First-principles data

| compound | symmetry | case | functional | remark | principal component of A(¹⁴N) with the smallest absolute value [MHz] | intermediate-magnitude principal value of the ¹⁴N hyperfine tensor [MHz] | largest-magnitude principal component of the nitrogen-14 hyperfine interaction [MHz] | core contribution to A_iso(¹⁴N) [MHz] |
|---|---|---|---|---|---|---|---|---|
| hexagonal boron nitride | - | point defect Be_B, at the measured lattice, charge 0, spin 1/2, about C2v symmetry, nucleus: N with 3 B at 1.44 to 1.45 Å, 2.45 Å from the atom with the most spin, mean of 2 alike | HSE06 | - | -0.45 | -0.86 | 6.97 | -2.65 |
| wurtzite GaN | P63mc | Mn on Ga's site next to a vacancy of Ga, charge +2, spin 5/2, about Cs symmetry, nucleus: N with 3 Ga at 1.93 to 1.94 Å, 5.13 Å from the atom with the most spin | HSE06 | a state with opposed spins is lower; the ground state is unsure | -1.03 | -1.09 | 22.4 | -7.98 |